* CuS (P6_3mc): DFT (r2SCAN) C_abs/V of a small sphere in water (400–700 nm) 55 μm²/μm³, C_abs/V of a small sphere in water (700–1350 nm) 4.3 μm²/μm³
* ordered Ba0.25Ca0.75S (P4/mmm): r²SCAN+rVV10 electron density-of-states effective mass 0.64 m₀, NC (300 K) 1.3e+19 per cm³, energy separation to the next conduction band 0.00 eV, effective hole mass 0.78 m₀, density of states effective mass of holes 3.1 m₀, effective density of states in the valence band at 300 K 1.4e+20 per cm³